First-principles data

When the aqueous oxidation of the Ge-Si bond of Ge(SiH3)(OH)F-SiH3 (a cluster model of SiGe) by peracetic acid (3 further explicit waters, etchant at 1 mol/L, an alternative to the lowest path found, multistep oxidation) is calculated with ωB97M-V/C-PCM//B3LYP-D4 (remark: this method missed its lab check; ωB97M-V's barriers for Ge and SiGe are far above those from measured etch rates), the overall free-energy barrier ΔG‡ (25 °C, largest climb from the reactants or any earlier minimum) is 80.6 kJ mol⁻¹.
When Cd dissolved in trigonal W2C in P-31m (rich limits from the elemental reference phases or the onset of spontaneous vacancy formation, neglecting secondary compound phases) is calculated with PBEsol on r2SCAN geometries (remark: not checked against measurements), the equilibrium activation energy for diffusion by the interstitial mechanism, relative to its most stable site (W-rich limit) is 5.67 eV and the equilibrium activation energy for diffusion by the interstitial mechanism, relative to its most stable site (C-rich limit) is 5.78 eV.